| compound | space group | case | method | result |
|---|---|---|---|---|
| HfMgN$_2$ | R$\bar{3}$m | - | PBEsol | min. optical phonon freq. at Γ (imag. as negative) 156.9 cm-1; Tr(κ$_L$)/3 at 300 K 19.33 W/m·K; in-plane (⊥ c) lattice thermal conductivity at 300 K 22.26 W/m·K; κ$_{ph}$ ∥ c at 300 K 13.47 W/m·K; direction-averaged lattice contribution to the thermal conductivity at 300 K with every element isotopically pure 19.67 W/m·K |
| AgNiZn2 | P4/mmm | on the lattice of RhNiZn2 | PET-OMat-S (machine-learned potential) | min. optical phonon freq. at Γ (imag. as negative) 52.36 cm-1 |
| In$_3$AlAs$_3$Bi | R3m | - | PBEsol | min. optical phonon freq. at Γ (imag. as negative) 21.94 cm-1 |
| SiSTe | R$\bar{3}$m | (0001) in-plane biaxial strain of +0.75% | r2SCAN+D3(BJ) | min. optical phonon freq. at Γ (imag. as negative) 24.07 cm-1 |
| CaScCu2Pb2 | P-3m1 | +1% biaxial strain in the (0001) plane | HSE06 | min. optical phonon freq. at Γ (imag. as negative) 55.71 cm-1 |
| Fe$_3$Ge | Fm$\bar{3}$m | +2.4% axial strain in the [111] direction | MACE-MPA-0 (machine-learned potential) | min. optical phonon freq. at Γ (imag. as negative) 180.6 cm-1 |
| BeMg$_2$STe$_2$ | Imm2 | - | PBEsol | min. optical phonon freq. at Γ (imag. as negative) 41.53 cm-1; average high-frequency dielectric constant 5.923; zero-frequency electronic refractive index (directional average) 2.434 |
| Ga$_2$B$_4$As$_3$Sb$_3$ | P3m1 | - | PET-MAD-S 1.6 (machine-learned potential) | min. optical phonon freq. at Γ (imag. as negative) 49.53 cm-1 |
| ScCsGeBr$_3$Cl$_3$ | P1 | - | r2SCAN | min. optical phonon freq. at Γ (imag. as negative) 21.30 cm-1; average high-frequency dielectric constant 3.179; zero-frequency electronic refractive index (directional average) 1.783 |
| RbCdSbBr3Cl3 | P1, #1 | -1.6% uniaxial strain along [100] | PBEsol | min. optical phonon freq. at Γ (imag. as negative) 25.56 cm-1; average high-frequency dielectric constant 3.477; zero-frequency electronic refractive index (directional average) 1.865 |
| Ga5P3As2 | Cm | at 2 GPa | PBEsol | min. optical phonon freq. at Γ (imag. as negative) 68.59 cm-1; average high-frequency dielectric constant 11.46; zero-frequency electronic refractive index (directional average) 3.386 |
| ScLaPS | R3m | - | PET-OMAD-S (machine-learned potential) | min. optical phonon freq. at Γ (imag. as negative) 137.9 cm-1 |